Simulation summary

| Formula | System | Theory | Remark | Result |
|---|---|---|---|---|
| SiBr4(ads) on a-HfO2, OH site density 6.7 /nm² | adsorbed without dissociation, 0.84/nm² | r²SCAN+rVV10 | one small patch, and a learned potential made the glass; at best metastable, as a reacted form is lower in r2SCAN+rVV10 | Bader net charge on the adsorbed molecule or its fragments 0.12 e; adsorption-induced change in vacuum level, ΔE_vac 1.48 eV |
| NH3 on an otherwise clean W(110) surface | adsorbed without dissociation, 0.88/nm² | r²SCAN+rVV10 | - | Bader net charge on the adsorbed molecule or its fragments 0.07 e; ΔΦ -0.79 eV |
| CH3CHCH adsorbed on the Mo(110) surface | - | rev-vdW-DF2 | some starts fell apart, so it may be short-lived | net adsorbate charge (Bader partitioning of the electron density) -0.98 e; work-function difference between the surface with and without the adsorbate, one adsorbate per 1.12 nm² -0.39 eV; highest adsorbate normal-mode frequency (harmonic approximation) 3012 1/cm |
| NH3/O-terminated TiN(111), the O filling every site of the would-be next N layer | adsorbed without dissociation, 1.08/nm² | r²SCAN+rVV10 | an idealized termination | Bader net charge on the adsorbed molecule or its fragments 0.16 e; ΔΦ -1.51 eV |
| Hf(MeCp)2Me(OMe) adsorbed on Si(100)-(2×1), with one OH and one H on each dimer, and every OH on the same side of the row | adsorbed without dissociation, 0.42/nm² | r²SCAN+rVV10 | - | Bader net charge on the adsorbed molecule or its fragments 0.04 e; adsorption-induced change in vacuum level, ΔE_vac -0.36 eV |
| SiCl4/Ge(100)-(2×1) with OH and H on opposite ends of each dimer and every OH on the same side of the row | adsorbed without dissociation, 0.78/nm² | r²SCAN+rVV10 | at best metastable, as a reacted form is lower in r2SCAN+rVV10 | Bader net charge on the adsorbed molecule or its fragments 0.00 e; adsorption-induced change in vacuum level, ΔE_vac 0.72 eV |
| CH4 on F- and NH-terminated β-Si3N4(0001) (6.0 and 6.0 per nm², respectively) | adsorbed without dissociation, 0.67/nm² | r²SCAN+rVV10 | - | Bader net charge on the adsorbed molecule or its fragments 0.02 e; adsorption-induced change in vacuum level, ΔE_vac -0.07 eV |
| CF adsorbed on α-quartz SiO2(0001) with 9.7 geminal silanols per nm² | coverage 0.70 per nm², intact | r²SCAN+rVV10 | at best metastable, as a reacted form is lower in r2SCAN+rVV10 | Bader net charge on the adsorbed molecule or its fragments -0.10 e; adsorption-induced change in vacuum level, ΔE_vac 0.28 eV; size of the Hirshfeld-partitioned spin moment on the adsorbed species 0.84 μB |
| AlMe2(OiPr) adsorbed on hydroxylated α-Al2O3(0001), with 15.3 bridging OH per nm² | adsorbed without dissociation, 0.73/nm² | r²SCAN+rVV10 | - | Bader net charge on the adsorbed molecule or its fragments 0.07 e; adsorption-induced change in vacuum level, ΔE_vac 0.72 eV |
| CH3NHCH2 adsorbed on the Ru(0001) surface | - | rev-vdW-DF2 | - | net adsorbate charge (Bader partitioning of the electron density) -0.15 e; work-function difference between the surface with and without the adsorbate, one adsorbate per 1.02 nm² -0.98 eV; highest adsorbate normal-mode frequency (harmonic approximation) 3327 1/cm |
| EtCOOH adsorbed on Ir(111), with a quarter layer of O in fcc hollows (2×2) | adsorbed without dissociation, 0.98/nm² | r²SCAN+rVV10 | at best metastable, as a reacted form is lower in r2SCAN+rVV10 | Bader net charge on the adsorbed molecule or its fragments 0.10 e; ΔΦ -1.03 eV |
| NH3 adsorbed on OH/H2O-terminated AlN(0001), 3 OH and 1 H2O per 4 top Al atoms | adsorbed without dissociation, 1.00/nm² | r²SCAN+rVV10 | the slab has an unscreened polarization field; the surface is metastable, as it has a lower form; at best metastable, as a reacted form is lower in r2SCAN+rVV10 | Bader net charge on the adsorbed molecule or its fragments 0.05 e; adsorption-induced change in vacuum level, ΔE_vac -0.27 eV |
| atomic H adsorbed on Rh(111) precovered with 6.0 H per nm² | 1.01 nm² cell | rev-vdW-DF2 | - | net adsorbate charge (Bader partitioning of the electron density) -0.15 e; Δφ on adsorption 0.00 eV; highest adsorbate normal-mode frequency (harmonic approximation) 1133 1/cm |
| SiH3(ads) on NiSi(111) with Ni/Si termination | - | rev-vdW-DF2 | - | net adsorbate charge (Bader partitioning of the electron density) 0.07 e; work-function difference between the surface with and without the adsorbate, one adsorbate per 1.16 nm² -0.03 eV; highest adsorbate normal-mode frequency (harmonic approximation) 2150 1/cm |
| SiHCl3 adsorbed on the hydrogen-terminated Si0.5Ge0.5(100) surface with a (2×1) dimer reconstruction and a single H on each dimer atom | adsorbed without dissociation, 0.82/nm² | r²SCAN+rVV10 | one random arrangement of the alloy | Bader net charge on the adsorbed molecule or its fragments -0.02 e; adsorption-induced change in vacuum level, ΔE_vac 0.18 eV |
| TaCl5 adsorbed on bare C54-TiSi2(001) | coverage 0.64 per nm², intact | r²SCAN+rVV10 | the thin slab distorts; the surface is metastable, as it has a lower form; at best metastable, as a reacted form is lower in r2SCAN+rVV10 | Bader net charge on the adsorbed molecule or its fragments -1.44 e; ΔΦ 1.24 eV |